DFT results

Calculations on Sr<sub>5</sub>Te<sub>2</sub>S<sub>2</sub>Se (C2/m) with DFT (LDA) (remark: doubtful: it includes the strain energy of another functional's geometry) yield an energy of mixing from Sr5S4Se and Sr5Te4Se in the C2/m structure of 29.97 meV/atom.